Q: What does r²SCAN give for a-Si0.83Na0.12Ti0.05Ox (remark: a learned potential made the glass)?
A: The static dielectric constant is 4.49.

Q: What does r²SCAN give for amorphous Ge33As28Se23S16 (remark: a learned potential made the glass)?
A: The static dielectric constant is 12.4.

Task: estimate the r²SCAN result for amorphous Si56Ca44 oxide (remark: a learned potential made the glass).
Answer: static dielectric constant 7.51

Q: What does r2SCAN with HSE06's shift give for a-La0.51Ti0.23Zr0.21Sr0.05O1.7 (remark: a learned potential made the glass)?
A: The calculated Tauc optical gap is 4.68 eV and the refractive index at a wavelength of 633 nm is 2.118.

Q: What does r2SCAN with HSE06's shift give for a-Hf0.51Zr0.4Sr0.09O1.91 (remark: a learned potential made the glass)?
A: The calculated Tauc optical gap is 5.35 eV and the refractive index at a wavelength of 633 nm is 2.079.

Task: estimate the r2SCAN+rVV10 result for amorphous hafnium lanthanum oxynitride (Hf0.7La0.3O0.74N0.74) (remark: a learned potential made the glass).
Answer: mass density 8.719 g cm⁻³, Young's modulus 127 GPa, average cation coordination number 5.93, average bond length 2.270 Å and formation energy per atom (E_form) -2.68 eV per atom

Task: estimate the r2SCAN+rVV10 result for a-Te0.72Ge0.16Se0.12 (remark: a learned potential made the glass).
Answer: mass density 5.306 g cm⁻³, Young's modulus 17.9 GPa, mean coordination 2.43, average bond length 2.676 Å and formation energy per atom (E_form) 0.0494 eV per atom

Q: What does r²SCAN give for a-In0.73Si0.18Ga0.09O1.59 (remark: a learned potential made the glass)?
A: The static dielectric constant is 14.1.

Task: estimate the r²SCAN result for amorphous Si66Sr24B10 oxide (remark: a learned potential made the glass).
Answer: static dielectric constant 6.19

Q: What does r2SCAN with HSE06's shift give for a-Pb0.23Te0.77Ox (remark: a learned potential made the glass)?
A: The calculated Tauc optical gap is 3.59 eV and the refractive index at a wavelength of 633 nm is 2.214.

Task: estimate the r²SCAN result for a-Al0.67Hf0.18Zr0.15O1.67 (remark: a learned potential made the glass).
Answer: static dielectric constant 11.8

Q: What does r2SCAN with HSE06's shift give for a-Al0.73Hf0.27O1.64 (remark: a learned potential made the glass)?
A: The calculated Tauc optical gap is 5.82 eV and the refractive index at a wavelength of 633 nm is 1.814.

Q: What does r2SCAN with HSE06's shift give for a-Te0.28S0.27Se0.23Si0.22 (remark: a learned potential made the glass)?
A: The refractive index at a wavelength of 1550 nm is 2.550.

Task: estimate the r2SCAN with HSE06's shift result for amorphous indium gallium tin oxide (Ga/(In+Ga+Sn) = 0.23, Sn/(In+Ga+Sn) = 0.06) (remark: a learned potential made the glass).
Answer: refractive index at a wavelength of 633 nm 2.091

Q: What does r²SCAN give for a-Hf0.63Mg0.22Al0.15O1.7 (remark: a learned potential made the glass)?
A: The static dielectric constant is 17.4.

Q: What does r²SCAN give for amorphous Si64Y28Ti8 oxynitride with 17% N (remark: a learned potential made the glass)?
A: The formation energy per atom (ΔEf) is -2.823 eV per atom.